First-principles data

- Cd2Cs2OSe2 [C2/m]: r2SCAN+D3(BJ) CBM effective mass 0.25 m₀